First-principles data

tantalum nitride (TaN) (No. 187), decohesion at a (10-10) layer of carbon atoms substituting for nitrogen, WC-type structure, 2.95 C per nm² or 1 per 4 primitive surface cells, neutral cell, cleaved between planes 1.70 Å apart, N-terminated on one side and Ta-terminated on the other by r2SCAN+rVV10 on r2SCAN geometries (remark: not checked against measurements; r2SCAN probably overstates the clean faces' magnetism; the guest affects this cut only indirectly) → change in the work of rigid separation from the pure host value, per carbon atom -0.69 eV, critical stress σ_c for rigid cleavage, estimated at the r²SCAN peak-stress opening 58.9 GPa, relative change in peak traction compared with the pure crystal, estimated at the r2SCAN peak opening -9.4 %